crystal & case & method & remark & vertical 0 → +1 trap level referenced to the VBM of 4H-SiC [eV] & E_relax after vertical transition (0 → +1) [eV] & ΔQ (+1/0) [amu^½ Å] \\
\hline
substitutional sulfur on the carbon site in the vicinity of the polar-face 4H-SiC/SiO2 interface & 1.2 Å into the 4H-SiC from interface 1, the Si face, (0001), of 4H-SiC against SiO2, at a site bonded to 4 Si & HSE06 & one site in one model; a metastable level; this method missed its lab check; includes rebonding & 1.62 & 0.93 & 2.4 \\